{"formula": "tetragonal O6RuSnSr2", "sg": "P4/mcc, no. 124", "xc": "GGA-PBE", "remark": "doubtful: it includes the strain energy of another functional's geometry", "relative energy E_rel (reference: I4/m ordering) [meV atom⁻¹]": -8.588}
{"formula": "tetragonal GaO6Sr2Ta", "sg": "P4/mbm, no. 127", "xc": "GGA-PBEsol", "relative energy E_rel (reference: I4/m ordering) [meV atom⁻¹]": 23.71}
{"formula": "tetragonal O6Sr2TiZr", "sg": "P4/mcc, no. 124", "xc": "PW91", "relative energy E_rel (reference: I4/m ordering) [meV atom⁻¹]": 12.51}
{"formula": "tetragonal O6Pb2TiZr", "sg": "P4/mbm, no. 127", "xc": "HSEsol", "remark": "doubtful: it includes the strain energy of another functional's geometry", "relative energy E_rel (reference: I4/m ordering) [meV atom⁻¹]": 8.588}
{"formula": "tetragonal HfO6Sr2Ti", "sg": "P4/mcc, no. 124", "xc": "RPBE", "remark": "doubtful: it includes the strain energy of another functional's geometry", "relative energy E_rel (reference: I4/m ordering) [meV atom⁻¹]": 7.808}
{"formula": "tetragonal HfO6Sr2Zr", "sg": "P4/mcc, no. 124", "xc": "GGA-PBE", "remark": "doubtful: it includes the strain energy of another functional's geometry", "relative energy E_rel (reference: I4/m ordering) [meV atom⁻¹]": 0.169}
{"formula": "tetragonal O6SnSr2Ti", "sg": "P4/mbm, no. 127", "xc": "rigid-ion Morse (force field)", "remark": "doubtful", "relative energy E_rel (reference: I4/m ordering) [meV atom⁻¹]": 5.318}
{"formula": "tetragonal MgO6Sr2W", "sg": "P4/mbm, no. 127", "xc": "r²SCAN", "relative energy E_rel (reference: I4/m ordering) [meV atom⁻¹]": 198.4}
{"formula": "tetragonal O6SnSr2Zr", "sg": "P4/mbm, no. 127", "xc": "RPBE", "remark": "doubtful: it includes the strain energy of another functional's geometry", "relative energy E_rel (reference: I4/m ordering) [meV atom⁻¹]": 8.706}
{"formula": "tetragonal AlLa2O6Sc", "sg": "P4/mbm, no. 127", "xc": "RPBE", "remark": "doubtful: it includes the strain energy of another functional's geometry", "relative energy E_rel (reference: I4/m ordering) [meV atom⁻¹]": 12.01}
{"formula": "tetragonal O6RuSr2Zr", "sg": "P4/mbm, no. 127", "xc": "MS2", "remark": "doubtful: it includes the strain energy of another functional's geometry", "relative energy E_rel (reference: I4/m ordering) [meV atom⁻¹]": 34.27}